According to rev-vdW-DF2, H2 adsorbed on the Ir(111) surface with 2.5 preadsorbed Cp ligands per nm² (A = 1.61 nm²) (remark: this method missed its lab check on clean surfaces; the clean surface's cell may differ in width) has a ΔΔE_ads vs. clean surface (positive = weaker binding) of -0.07 eV. At the rev-vdW-DF2 level, Zn(C2H5)2 on I-precovered Mo(110) (5.3 I/nm²) (A = 1.12 nm²) (remark: this method missed its lab check on clean surfaces; an adsorbed state may be short-lived; it may split as it lands) shows a ΔΔE_ads vs. clean surface (positive = weaker binding) of 0.80 eV. According to RPBE//rev-vdW-DF2, NH3 adsorbed on Ru(10-15) precovered with 1.2 dmbd per nm² (1.69 nm² cell, dmbd: 2,3-dimethylbutadiene) (remark: the same calculation in rev-vdW-DF2 missed its lab check on clean surfaces; the clean surface's cell may differ in width) has a ΔΔE_ads vs. clean surface (positive = weaker binding) of 0.15 eV.